compound	space group	system	functional	remark	result
CuPt-ordered InAs0.5Sb0.5	#160	-	PBE+D3(BJ)	doubtful	density of states within about 0.2 eV of the Fermi level 0.030 states/eV per atom
ordered Zr0.5Hf0.5O2	#115	+1% biaxial strain in the (001) plane	GGA-PBE	-	strain normal to the (001) plane -0.392 %
Cs2NaFeF6	Fm-3m	-	optB88-vdW	-	largest spin moment on one atom 4.115 μB
TaVO5	I4mm	-	GGA-PBEsol	-	lattice constant a 5.094 Å; lattice constant c 9.163 Å; density 4.357 g/cm³; mean distance to the nearest neighbour 1.799 Å
LaAgSeTe	#160	at 1 GPa	HSE06@PBE	doubtful: the cells may differ in a second way, such as a distortion that only some of them made, so their differences needn't come from the stated change	calculated band gap 1.7 eV
calcium titanium vanadium oxide (Ca2TiVO6)	#123	at 6 GPa	GGA-PBE	doubtful	largest spin moment on one atom 0.347 μB
Sn3Si4Ge7	#160	+1.6% biaxial strain in the (0001) plane	PET-MAD-S 1.6 (machine-learned potential)	-	energy relative to the unstrained cell 5.187 meV/atom; mean in-plane stress, positive in tension 2.094 GPa
ordered Ba0.5Sr0.5PbO3	#51	Pmma order with 67% unlike pairs	PBEsol+D3(BJ)	doubtful: it includes the strain energy of another functional's geometry	energy relative to the Imm2 order 3.624 meV/atom